Simulation summary

cubic SiC2N4(110) deposited on cubic GaN(110) by r2SCAN+rVV10 → work of separation 0.58 J m⁻², shortest film–substrate distance 1.37 Å, dipole potential step across the interface -0.90 eV
Pnma SrRuO3(010) on I-4 Hg2GeSe4(001) by r2SCAN+rVV10 (remark: this method failed a lab check: work of separation) → work of separation 1.12 J m⁻²
cubic ScAuSn(110) deposited on cubic ZrO2(110) by r2SCAN+rVV10 → work of separation 1.81 J m⁻², shortest film–substrate distance 1.98 Å, dipole potential step across the interface 2.04 eV
Co(0001) on Ta3N5(011) (pseudobrookite structure) by r2SCAN+rVV10 (remark: this method failed its lab check) → work of separation 2.09 J m⁻², adhesion energy Wad (capped at twice the metal's surface energy) 2.09 J m⁻², equilibrium wetting angle θeq 100 deg
tetragonal TiAl3(001) deposited on cubic Ir3Ge7(100) by r2SCAN+rVV10 → work of separation 2.84 J m⁻², shortest film–substrate distance 2.37 Å, contact potential difference Φ(TiAl3) − Φ(Ir3Ge7) -0.19 eV
tetragonal SrS2(100) deposited on trigonal Ge2Sb2Te5(0001) by r2SCAN+rVV10 → work of separation 0.43 J m⁻², shortest film–substrate distance 3.27 Å, dipole potential step across the interface -0.13 eV
Rh(001)–Al-ended Ti2AlC(0001) (211 MAX structure) interface by r2SCAN+rVV10 (remark: this method failed its lab check) → work of separation 5.62 J m⁻², adhesion energy Wad (capped at twice the metal's surface energy) 5.62 J m⁻², equilibrium wetting angle θeq 34 deg
cubic NbC(100) deposited on tetragonal Zn3P2(001) by r2SCAN+rVV10 (remark: this method failed a lab check: work of separation) → work of separation 0.72 J m⁻²
trigonal CaZn2As2(0001) deposited on rhombohedral Ge4As2Te7(0001) by r2SCAN+rVV10 → work of separation 0.53 J m⁻², shortest film–substrate distance 2.79 Å, dipole potential step across the interface 0.40 eV
tetragonal TaO2(100) deposited on rhombohedral YOF(0001) by r2SCAN+rVV10 (remark: this method failed a lab check: work of separation) → work of separation 1.02 J m⁻²
tetragonal MgSiAs2(101) deposited on tetragonal AgGaS2(101), lattice match 3 by r2SCAN+rVV10 → work of separation 1.12 J m⁻², shortest cross-interface distance d_min 2.39 Å, potential energy step across the interfacial dipole layer -1.11 eV
I4/mmm BaO2(001) on C2/c Ta2O5(110) by r2SCAN+rVV10 → work of separation 0.93 J m⁻², shortest film–substrate distance 2.04 Å, dipole potential step across the interface -1.61 eV